The reaction O-H* + Al(iBu)3 → O-Al(iBu)2* + isobutane (Al(iBu)3 = triisobutylaluminium) on methylated a-SiO$_{2}$ (SiOCH model) with 2.8 Si-CH$_{3}$ and 1.4 OH per nm² (1.45 nm² supercell, gas pressure 10 Pa) was studied in transition-state theory on ωB97M-V//r²SCAN+rVV10 (remark: r2SCAN+rVV10 missed its lab check on sticking probabilities; crowded by its periodic images; one patch of a glass that a learned potential made; the slab may have a lower form), where its Arrhenius E$_{a}$ of the reaction from the adsorbed state at 250 °C equals 0.36 eV and its log10(k/s⁻¹) from the adsorbed state at 250 °C equals 9.6.